{"formula": "(101̄0)-oriented Zn₃RhCa₂ surface", "sg": "P6₃/mmc", "case": "13.8 Å film", "xc": "DFT (PBEsol)", "γ_surf [J m-2]": 0.84}
{"formula": "AgSnCrSe3", "sg": "Cmcm", "case": "(110) surface, 10.8 Å film", "xc": "PET-OMat-S (machine-learned potential)", "γ_surf [J m-2]": 0.36}
{"formula": "(112̄0)-oriented InAuNi₂Sb surface", "sg": "P3m1", "case": "4.2 Å film", "xc": "DFT (PBEsol)", "γ_surf [J m-2]": 1.06}
{"formula": "(101)-oriented PtW₄Ta₅ surface", "sg": "P4/mmm", "case": "12.7 Å film", "xc": "EAM (force field)", "γ_surf [J m-2]": 2.57}
{"formula": "(100)-oriented Pt₄Co₃W₂ surface", "sg": "C2/m", "case": "12.1 Å film", "xc": "vdW-DF2", "remark": "doubtful: it includes the strain energy of another functional's geometry", "γ_surf [J m-2]": 2.07}
{"formula": "(100)-oriented AlPd₂ surface", "sg": "I4/mmm", "case": "13.2 Å film", "xc": "DFT (PBEsol)", "γ_surf [J m-2]": 2.11}
{"formula": "(010)-oriented Zn₄Ca₃ surface", "sg": "Immm", "case": "8.8 Å film", "xc": "DFT (PBEsol)", "γ_surf [J m-2]": 0.90}
{"formula": "(110)-oriented RhLa₃Se₂ surface", "sg": "I4/mmm", "case": "12.1 Å film", "xc": "optB88-vdW", "remark": "doubtful: it includes the strain energy of another functional's geometry", "γ_surf [J m-2]": 0.74}
{"formula": "(100)-oriented VCs₂Cl₄Br₂ surface", "sg": "I4/mmm", "case": "11.0 Å film", "xc": "DFT-LDA", "remark": "doubtful: it includes the strain energy of another functional's geometry", "γ_surf [J m-2]": 0.20}
{"formula": "(112̄0)-oriented ordered Hf₀.₅Zr₀.₅N surface", "sg": "P6₃/mmc", "case": "6.3 Å film", "xc": "HSE06 hybrid DFT", "remark": "doubtful: it includes the strain energy of another functional's geometry", "γ_surf [J m-2]": 2.67}
{"formula": "(010)-oriented Bi₂FeF₈ surface", "sg": "C2/m", "case": "3.7 Å film", "xc": "DFT (PBEsol)", "γ_surf [J m-2]": 0.35}
{"formula": "Nb3WC4", "sg": "R-3m", "case": "(11-20) surface, 7.8 Å film", "xc": "HSE06 hybrid DFT", "remark": "doubtful: it includes the strain energy of another functional's geometry", "γ_surf [J m-2]": 3.13}
{"formula": "(010)-oriented CaHOAt surface", "sg": "C2/m", "case": "8.3 Å film", "xc": "PET-MAD-S 1.6 (machine-learned potential)", "γ_surf [J m-2]": 0.35}
{"formula": "(100)-oriented Zn₇Mg₂Sr₃ surface", "sg": "C2/m", "case": "14.0 Å film", "xc": "r2SCAN+SOC", "remark": "doubtful: it includes the strain energy of another functional's geometry", "γ_surf [J m-2]": 0.71}
{"formula": "(101)-oriented rutile tin dioxide surface", "sg": "P4₂/mnm", "case": "5.3 Å film", "xc": "rigid-ion Morse (force field)", "γ_surf [J m-2]": 1.97}
{"formula": "(100)-oriented IrSrBN surface", "sg": "P4/nmm", "case": "16.9 Å film", "xc": "r2SCAN meta-GGA", "γ_surf [J m-2]": 1.63}